SiH2I2 adsorbed on freestanding graphene, coverage 0.77 × 10¹⁴ cm⁻², molecular state; rev-vdW-DF2//r2SCAN+rVV10 (remark: not checked against measurements); adsorbate binding energy Eb (more negative = stronger binding): -0.41 eV
Ge + W system (two neutral atoms in free space), lowest electronic state found, unrestricted calculation; scalar-relativistic r2SCAN; net number of unpaired electrons at 0.8 Å: 0.00; net number of unpaired electrons at 0.9 Å: 0.00; net number of unpaired electrons at 1 Å: 0.00; net number of unpaired electrons at 1.1 Å: 2; net number of unpaired electrons at 1.2 Å: 2; net number of unpaired electrons at 1.4 Å: 4
Si–N bond-breaking reaction between H3PO4 and Si(NHSiH3)F2-NHSiH3 (silicon nitride in the cluster approximation) under aqueous conditions, extra explicit waters: 3, etchant: 1 M, mechanism: associative; ωB97M-V/C-PCM//B3LYP-D4 (remark: this method missed its lab check); ΔG(separated reactants → reactant complex) at 25 °C: 32.8 kJ mol⁻¹; G_rel of the 1st TS (forming Si–O bond, 25 °C, zero at separated reactants): 33.9 kJ mol⁻¹; ΔG(INT1, adduct) at 25 °C relative to separated reactants: 33.8 kJ mol⁻¹; Gibbs free energy change from the isolated reactants to the second transition state (involving 2 H transfers) at 25 °C: 45.2 kJ mol⁻¹; ΔG of the second intermediate vs. separated reactants (adduct, 25 °C): -2.0 kJ mol⁻¹; Gibbs free energy change from the isolated reactants to transition state 3 (silicon–nitrogen bond scission) at 25 °C: 11.4 kJ mol⁻¹
TS2 structure for aqueous-phase Si–O scission of SiF3-OSiH3 (a molecular model of SiO2) by the HF2⁻ anion, 3 further explicit waters, etchant at 1 mol/L, associative path; at this point: Si-F forms and 2 H transfers; B3LYP-D4/C-PCM; Si–O distance to the leaving group: 1.693 Å; imaginary-mode frequency νi (magnitude): 47 cm⁻¹; bond-forming Si–F distance: 2.696 Å; angle between the incoming and leaving groups at the reaction center: 78 degrees